Simulation summary

| crystal | system | functional | remark | result |
|---|---|---|---|---|
| nitrogen substituting for oxygen near the interface of amorphous Al₂O₃ on amorphous In₃GaZn₂O₈ | a-Al₂O₃ side, 5.3 Å from interface 1, site with 4 Al nearest neighbors | TASK | one site in one model; the same calculation in HSE06 missed its lab check | +1/0 CTL referenced to the VBM of amorphous In₃GaZn₂O₈ 0.21 eV; 0/-1 CTL referenced to the VBM of amorphous In₃GaZn₂O₈ 1.20 eV |
| nitrogen substituting for oxygen near the interface of amorphous HfO₂ on amorphous In₃GaZn₂O₈ | z = 2.6 Å into a-In₃GaZn₂O₈ (z = 0 at interface 1), bonding neighbors: 3 In, 1 Zn | HSE06 | one site in one model; a metastable level; the glass itself may hold the carrier; this method missed its lab check | 0/-1 CTL referenced to the VBM of amorphous In₃GaZn₂O₈ 1.28 eV; E_CBM(a-In₃GaZn₂O₈) − ε(0/-1) 0.98 eV; 0/-1 CTL referenced to the VBM of amorphous HfO₂ 1.59 eV; E_CBM(a-HfO₂) − ε(0/-1) 3.96 eV |